Crystal  Symmetry  System  Theory  Remark  Result
extra Ir atom in OSG (SiCOH) with a CH3:Si ratio of 1:3  -  charge state q = +1, lowest-energy site per supercell, averaged over supercells  r2SCAN  the glass is a bond-switching model  Ir Bader charge 0.04 e; total magnetic moment 0.0 μ_B
cleavage of the Si–O bond by aqueous F⁻ in the SiF3-OSiH3 cluster model of SiO2  -  associative attack at 1 molar etchant, with 6 more water molecules included explicitly  ωB97M-V/SMD//B3LYP-D4  this method missed its lab check; the change with temperature is unreliable  effective activation Gibbs energy at 80 °C (maximum rise above the lowest preceding minimum, reactants included) 30.7 kJ mol⁻¹; log10 of the Eyring rate constant per bond (s⁻¹) at 80 °C and 1 M etchant 8.3
one P atom on free-standing single-layer 1H-WSe2 with an opposite-face Se divacancy of minimal separation  -  at the penetration transition state  r2SCAN+rVV10  bonds of the sheet break open  distance along the surface normal from the sheet mid-plane 0.00 Å; Bader charge q on the P atom -0.71 e; site-projected magnetic moment of P inside its PAW sphere 0.04 μ_B; minimum P(guest)–W(sheet) distance 2.26 Å; maximum displacement magnitude u_max among sheet atoms 0.71 Å; membrane deformation energy 4.10 eV
InGaZnO4 in a low-density amorphous state at 5.53 g/cm³  -  O atom (bonded to 1 In, 1 Ga and 1 Zn; 3.35 Å from the defect) at an O vacancy (charge +2; the missing O was bonded to 1 In, 1 Ga and 2 Zn; nearest metals Zn at 1.5 Å, Ga at 2.3 Å, In at 2.4 Å, Ga at 3.2 Å and Zn at 3.3 Å)  r2SCAN  such values missed their lab check; a learned potential made the glass  C_Q (e²qQ/h) of ¹⁷O 4.21 MHz; asymmetry parameter of the nuclear quadrupole interaction 0.74
Ti on the Si site at the (101) twin boundary in MnP-type NiSi  -  areal solute density 1/1.01 nm⁻²  r2SCAN  not checked against measurements; the fracture surfaces are metastable  solute-induced change in the work of separation per solute atom in the Rice-Wang model, lowest-energy site on either fracture surface (negative = embrittling) 0.28 eV; change in work of separation per area, solute in the most favourable surface site on either side of the fracture 0.04 J m⁻²; surface segregation energy from a substitutional site in bulk NiSi, solute at its most stable site on either fracture surface (negative if bound) -0.75 eV
α-Al2O3  R-3c  nearest-neighbor Va_O–La_Al pair, M_tot = 0 μ_B at q = +2, M_tot = 1 μ_B at q = +1, metastable state at q = +2  HSE06  -  (2+/1+) level relative to the valence band maximum 3.87 eV; (2+/1+) level's depth below the conduction band minimum 4.24 eV
dissociation of adsorbed ScI3 into adsorbed ScI2 and I on Al/Sc-terminated Al3Sc(111) with 16.4 preadsorbed Al atoms per nm²  -  1.16 nm² of surface per periodic cell  rev-vdW-DF2  this method missed its lab check on clean surfaces' barriers; the surface itself rearranges; the barrier may be too high, as the path starts above the reactants' lowest state; the saddle has no imaginary mode on a rigid slab; the saddle is mainly another motion than the bond's breaking  ETS − EIS, with the adsorbed reactant as initial state 0.81 eV
B3-type GaN with cation-site occupancies of 4.17% Be and 4.17% Zr  -  zero pressure, one Ga44Be2Zr2N48 SQS  HSE06 on r2SCAN+rVV10 geometries  this method missed its lab check  computed bandgap energy (counting any defect levels) 3.06 eV
F-terminated Si(111) (one F per top Si atom) with 5.2 F per nm² additionally adsorbed  -  removal of one surface atom as SiF2(g), simulation cell with a 1.15 nm² cross-section parallel to the surface  HSE06//r2SCAN+rVV10  not checked against measurements; a rebuilt layer, which a real surface needn't reach; an upper bound  energy cost of removal at the easiest site found, with any ligands abstracted from the surface 1.95 eV
trigonal Nb2N  P-31m  Pd_i defect  PBEsol on r2SCAN geometries  not checked against measurements; a lower, disordered structure isn't counted  E_sol(Pd) vs. bulk Pd 5.46 eV
bare θ-TaN(0001), ending in Ta  -  ordered monolayer of the phosphonic acid C6H7O3P (R-PO(OH)2 → RPO3H* + ½ H2, R = phenyl), surface density 3.36 molecules per nm², 1 in each cell  r2SCAN+rVV10 on rev-vdW-DF2 geometries  this kind of calculation missed its lab check; such changes were mostly too negative; a packing that reacted further is lower, so the layer may not last  work-function modification Δϕ due to the coating -3.38 eV
amorphous GeS2  -  one HF molecule, at one cell's bottleneck, centred 2.71 Å from the nearest atom of the undisturbed glass, closest contact H to S 2.42 Å, at the transition state  r2SCAN+rVV10  a learned potential made the glass  net Bader charge on the molecule -0.05 e; guest molecule bond length 0.939 Å; max. glass-atom displacement 0.38 Å; deformation energy of the glass 0.07 eV
the Σ5 (310)[001] symmetric tilt grain boundary in bcc Mo  -  pulled along its normal at 0 K with the lateral lattice held, 52-site bicrystal 5.2 Å across at its narrowest with boundaries 13 Å apart, 520 eV cutoff, strain counted from the clean bicrystal's length, tension positive  PBEsol  not fully relaxed  normal stress σn (ε = 12%) 17.9 GPa
amorphous indium gallium zinc oxide with an atomic ratio of In:Ga:Zn = 1:1:2  -  O atom (bonded to 1 In, 1 Ga and 1 Zn; 3.74 Å from the defect) at an O vacancy (charge +2; the missing O was bonded to 2 Ga and 1 Zn; nearest metals Zn at 2.6 Å, Ga at 2.9 Å, Ga at 3.0 Å, Zn at 3.1 Å and Zn at 3.2 Å)  r2SCAN  not checked against measurements; a learned potential made the glass; includes a lasting rearrangement of the glass; without the cell's charged background, about 0.2 eV higher per unit of positive charge; with the core hole its sign may differ  initial-state ΔBE(O 1s) vs. the O mean in the defect-free film 0.10 eV; O 1s BE shift (initial state only, same atom, defective minus pristine) 0.36 eV
Sn at the Cu(111)/Mo(110) coincidence interface  -  1 solute per 1.11 nm², 10:8 surface unit cell match, twist angle 5.3°, Mo strain 0.3% and -1.7%  r2SCAN  this method missed its lab check; an idealized interface, with no sites tried inside the Mo; the conductor would break within itself first  Rice-Wang change in work of separation per solute atom, solute on the Mo fracture surface (negative if embrittling) -1.22 eV; W_sep(segregated) − W_sep(clean), solute on the Mo free surface -0.18 J m⁻²
cubic NbC  Fm-3m  N_i defect, minimum-energy configuration, N uptake from N2 gas  RPBE on rescaled r2SCAN geometries  not checked against measurements; the defect's cell may have distorted, which slightly raises its energy  energy of solution ΔE_sol (ZPE not included) 4.06 eV; energy of solution corrected for zero-point vibrations using r2SCAN frequencies 4.09 eV